Calculated properties

At the HSE06 level, Sn3SiGe2O12 in P2 shows a calculated band gap Eg of 4.03 eV.